Calculated properties

With an optimally tuned hybrid with spin-orbit coupling, we obtain for PbRbCl<sub>3</sub> (I4mm) a calculated bandgap of 4.41 eV.
Calculations on ZrLuO<sub>3</sub>F (P2<sub>1</sub>) with AFQMC on the volume (with the RPA's size correction and r2SCAN's curve) yield a V<sub>AFQMC</sub> of 12.11 Å³ per atom.